Calculated properties

At the GGA-PBEsol level, the (010) surface of Ti2TaMo6 (space group C2/m) (19.8 Å film) shows a surface energy of 2.98 J/m2.
According to r2SCAN meta-GGA, the (10-10) surface plane of AlPdLu (space group P-62m) (18.6 Å film) has a surface energy of 1.68 J/m2.
According to HSE06 hybrid DFT, the (11-20) surface of VCo2Si3 (space group R3m) (5.6 Å film) (remark: doubtful: it includes the strain energy of another functional's geometry) has a surface energy of 2.31 J/m2.
According to GGA-PBEsol, the (010) surface of TaNi4Ga (space group C2/m) (11.7 Å film) has a surface energy of 2.67 J/m2.
At the HSE06 hybrid DFT level, the (11-20) surface plane of WNbTa2C2 (space group P3m1) (7.7 Å film) (remark: doubtful: it includes the strain energy of another functional's geometry) shows a surface energy of 3.74 J/m2.
At the PET-OMat-S (machine-learned potential) level, the (100) surface plane of SnNi8As2 (space group P-1) (12.3 Å film) shows a surface energy of 1.30 J/m2.
According to PET-OMat-S (machine-learned potential), the (010) surface of Co4PdNi (space group Amm2) (5.1 Å film) has a surface energy of 2.14 J/m2.
At the MACE-MPA-0 (machine-learned potential) level, the (010) surface plane of BiMnCuSe3 (space group P2_1/m) (7.8 Å film) (remark: not the ground state) shows a surface energy of 0.13 J/m2.
According to EAM (force field), the (100) surface plane of Au6NiPd (space group I4/mmm) (6.0 Å film) has a surface energy of 1.14 J/m2.
At the PBEsol+D3(BJ) level, the (010) surface plane of Bi3PS3 (space group P2_1/m) (10.2 Å film) (remark: doubtful: it includes the strain energy of another functional's geometry) shows a surface energy of 0.85 J/m2.
According to DFT-LDA, the (11-20) surface plane of BiGaCsH (space group P3m1) (13.6 Å film) (remark: doubtful: it includes the strain energy of another functional's geometry) has a surface energy of 0.43 J/m2.
At the HISS level, the (100) surface of CaCoSb2 (space group P4/nmm) (8.5 Å film) (remark: doubtful: it includes the strain energy of another functional's geometry) shows a surface energy of 0.53 J/m2.
At the EAM (force field) level, the (110) surface plane of AuPt2Fe (space group P4/mmm) (5.9 Å film) shows a surface energy of 1.97 J/m2.
According to r2SCAN meta-GGA, the (110) surface plane of Cu4Au (space group I4/m) (4.1 Å film) has a surface energy of 1.71 J/m2. Experiment gives Cu0.8Au0.2 (alloy) a mean surface energy of 1.16 J/m² (1123 K).
At the N12 level, the (0001) surface of Co3Ni2 (space group R-3m) (10.0 Å film) (remark: doubtful: it includes the strain energy of another functional's geometry) shows a surface energy of 2.04 J/m2.
According to PET-OMat-S (machine-learned potential), the (111) surface of Mg3Ga (space group Pm-3m) (12.4 Å film) has a surface energy of 0.51 J/m2.